First-principles data

compound, space group, case, method, remark, result
SrSnTe₂, "R3̄m, no. 166", -, PET-OMat-S (machine-learned potential), -, elastic constant C44 31.84 GPa; Hill-averaged Poisson ratio 0.250; longitudinal sound velocity vl (polycrystalline) 3.449 km/s; polycrystalline transverse sound velocity 1.992 km/s; Debye temperature from elastic constants 199.6 K
c-indium oxide, -, "(111) plane strained biaxially by +3%, remaining dimensions unchanged", GGA-PBEsol, doubtful: two programs disagree under PBEsol, E(ε) − E(0) 24.18 meV/atom